Compound  Symmetry  Functional  Volume [Å³ per atom]
Mg2CdZnS4  I-42m  r2SCAN  22